formula	space group	system	functional	remark	lattice contribution to the thermal conductivity at room temperature with 1 × 10¹⁷ defects per cm³ [W/mK]	phononic thermal conductivity at room temperature with 1 × 10¹⁸ defects per cubic centimeter [W/mK]	κL at room temperature with 1 × 10¹⁹ defects/cm³ [W/mK]	κ_latt(300 K) at a defect concentration of 1×10²⁰ cm⁻³ [W/mK]
3C-silicon carbide	F-43m	H_C center, charge state +3, free-carrier scattering neglected	HSE06 (partly with r²SCAN force constants) + T-matrix and Boltzmann transport	the same calculation in r2SCAN missed its lab check on dopants that give free carriers; the defect's scattering is probably a little low; from a small supercell, whose images affect the defect strongly; rough, as an atom is too loosely held to be harmonic	537	507	384	186